Computed values

## chalcopyrite CuAlS2 [I-42d, no. 122], Au on the Al site, 1 out of 8
vdW-DF-cx results
remark: doubtful
total magnetization of the cell: 0.001 μB

## LaBSiO5 stillwellite [P3_1, no. 144], neutral Cu interstitial, supercell of 24 atoms
PBEsol+U results
total magnetization of the cell: 1 μB
highest spin moment of any atom: 0.193 μB

## Pb3CdSe3Te [R3m, no. 160], neutral antisite Pb on the Te sublattice, supercell of 32 atoms
DFT (PBEsol) results
remark: doubtful: the moment doesn't fit the electron count, so bands are partly filled on this k-mesh
total magnetization of the cell: 1.556 μB
highest spin moment of any atom: 0.250 μB

## beta-Mn3Al9Si, Ga on the Al site (13-fold site), 1 out of 18
r2SCAN meta-GGA results
remark: doubtful: the moment doesn't fit the electron count, so bands are partly filled on this k-mesh
total magnetization of the cell: 10.44 μB
highest spin moment of any atom: 2.018 μB

## thortveitite-type Y2Si2O7, Ag on the Y site, Ag doping level: 25%
DFT (PBEsol) results
total magnetization of the cell: 1.999 μB
highest spin moment of any atom: 0.739 μB

## rock-salt MnN [Fm-3m, no. 225], Pb on the Mn site, 1 out of 16
SCAN+rVV10 results
remark: not the ground state; doubtful
total magnetization of the cell: 56.26 μB

## delafossite CuGaO2 [R-3m], Rh substituting for Cu, 14.3% Rh
LDA+U results
remark: doubtful
total magnetization of the cell: 0.128 μB
highest spin moment of any atom: 0.117 μB

## SbBrCl3 [P1, no. 1], neutral vacant Br site (site 1 of 2), supercell of 30 atoms
rVV10 results
total magnetization of the cell: 1 μB
highest spin moment of any atom: 0.145 μB

## InGa2AlAs4 [Pm, no. 6], neutral vacant As site (next to 2 Al, 1 Ga and 1 In), supercell of 32 atoms
DFT-LDA results
remark: doubtful
total magnetization of the cell: 0.155 μB
highest spin moment of any atom: 0.011 μB

## fergusonite LuTaO4 [C2/c, no. 15], Li on the Ta site, 1 out of 4
r2SCAN+rVV10 results
total magnetization of the cell: 4 μB
highest spin moment of any atom: 0.769 μB

## Ba3HfSn2O9 [P-3m1, no. 164], Bi on the Sn site, Bi doping level: 25%
r2SCAN meta-GGA results
remark: doubtful
total magnetization of the cell: 0.440 μB
highest spin moment of any atom: 0.077 μB

## Ca2NH [Fd-3m], neutral H interstitial, 32-atom cell
DFT (PBEsol) results
total magnetization of the cell: 1 μB
highest spin moment of any atom: 0.148 μB

## SrY2F8 [P4/mmm, no. 123], S on the F site, 1 out of 24
r2SCAN meta-GGA results
total magnetization of the cell: 1 μB
highest spin moment of any atom: 0.781 μB

## Ba3ZrTi2O9 [P-3m1, no. 164], neutral vacant Ti site, supercell of 30 atoms
PBEsol+SOC results
total magnetization of the cell: 3.996 μB
highest spin moment of any atom: 0.592 μB
largest magnitude of the atomic orbital moment μL: 0.003 μB

## Ca2Al2Se5 [P-3m1, no. 164], Zn on the Al site, 1 out of 8
DFT-LDA results
remark: doubtful: the moment doesn't fit the electron count, so bands are partly filled on this k-mesh
total magnetization of the cell: 0.555 μB
highest spin moment of any atom: 0.162 μB

## In4P2AsSb [P3m1, no. 156], Zn on the In site (next to 3 P and 1 Sb), 1 out of 16
DFT-LDA results
remark: doubtful
total magnetization of the cell: 0.000 μB
highest spin moment of any atom: 0.000 μB

## Y2GeO5 [C2/c, no. 15], C on the O site (site 5 of 5), 1 out of 20
r2SCAN meta-GGA results
total magnetization of the cell: 2 μB
highest spin moment of any atom: 1.042 μB

## LaAlTa2O8 [Cm, no. 8], neutral vacant Al site, supercell of 48 atoms
DFT (PBEsol) results
total magnetization of the cell: 1 μB
highest spin moment of any atom: 0.491 μB

## PdSnS4 [C2/m, no. 12], Br on the S site (next to 1 Pd and 2 Sn), 1 out of 36
BEEF-vdW results
total magnetization of the cell: 1 μB
highest spin moment of any atom: 0.333 μB

## wadsleyite (Mg2SiO4) [Imma], Cd substituting for Si, 1 in 8
PBEsol+SOC results
total magnetization of the cell: 2 μB
highest spin moment of any atom: 0.375 μB
largest magnitude of the atomic orbital moment μL: 0.007 μB

## FeSi-type RuSi [P213], Ir substituting for Ru, 25% Ir
WC results
remark: doubtful
total magnetization of the cell: 0.417 μB
highest spin moment of any atom: 0.111 μB

## K2Pb2O3 [I2_13, no. 199], Bi on the Pb site, 1 out of 8
RS-DDH results
remark: doubtful
total magnetization of the cell: 1 μB

## Fr2NiF6 [Fm-3m, no. 225], neutral F interstitial, supercell of 36 atoms
DFT (PBEsol) results
remark: doubtful: the moment doesn't fit the electron count, so bands are partly filled on this k-mesh
total magnetization of the cell: 0.721 μB
highest spin moment of any atom: 0.552 μB

## Ga7AlTeSe7 [P3m1], neutral Ga vacancy (site 4 of 7), 48-atom cell
r2SCAN+D3(BJ) results
remark: doubtful
total magnetization of the cell: 0.306 μB
highest spin moment of any atom: 0.020 μB

## Al2BAs3 [Imm2, no. 44], Se on the As site (next to 2 Al and 2 B), 1 out of 27
r2SCAN meta-GGA results
total magnetization of the cell: 1 μB
highest spin moment of any atom: 0.334 μB

## CdZn5SSe5 [Cm, no. 8], neutral vacant Zn site (site 2 of 5), supercell of 36 atoms
DFT-LDA results
remark: doubtful
total magnetization of the cell: 0.254 μB
highest spin moment of any atom: 0.071 μB

## MgCd3S3Te [Cm, no. 8], Sb on the Te site (next to 3 Cd and 1 Mg), 1 out of 4
DFT (PBEsol) results
remark: doubtful
total magnetization of the cell: 0.106 μB
highest spin moment of any atom: 0.029 μB

## hexagonal Ga2S3, Se on the Ga site (site 1 of 2), 1 out of 12
MGGAC results
total magnetization of the cell: 1.003 μB
highest spin moment of any atom: 0.283 μB

## Pt5Pd7 [Cm, no. 8], Ni on the Pd site (site 4 of 7), 1 out of 21
r2SCAN meta-GGA results
remark: doubtful: two programs disagree under PBEsol
total magnetization of the cell: 12.26 μB
highest spin moment of any atom: 1.261 μB

## InAlB2N4 [Pmm2, no. 25], neutral vacant Al site, supercell of 32 atoms
r2SCAN meta-GGA results
total magnetization of the cell: 1 μB
highest spin moment of any atom: 0.349 μB

## MgTaRuIr [F-43m, no. 216], neutral antisite Ta on the Ru sublattice, supercell of 32 atoms
r2SCAN+D3(BJ) results
remark: doubtful: the moment doesn't fit the electron count, so bands are partly filled on this k-mesh
total magnetization of the cell: 2.333 μB
highest spin moment of any atom: 1.067 μB

## Hf2TiSe6, vanadium on the Ti site in a sheet, 1 out of 4
DFT (PBEsol) results
remark: doubtful: the moment doesn't fit the electron count, so bands are partly filled on this k-mesh
total magnetization of the cell: 1.443 μB
highest spin moment of any atom: 1.302 μB